Ba$_{3}$Fe$_{3}$O$_{6}$(AsO$_{4}$) (P2$_{1}$3, #198) was studied in r²SCAN+U, where its largest atom-resolved magnetic moment equals 3.74 Bohr magnetons, its saturation magnetic polarisation J$_{s}$ equals 0.00 T and its min(E$_{non}$-FM) − E$_{FM}$ equals -185 meV per magnetic atom.

HfVZn2 (P-4m2) was studied in r2SCAN meta-GGA, where its largest atom-resolved magnetic moment equals 1.51 Bohr magnetons, its saturation magnetic polarisation J$_{s}$ equals 0.15 T and its absolute spin polarisation at the Fermi level equals 2 %.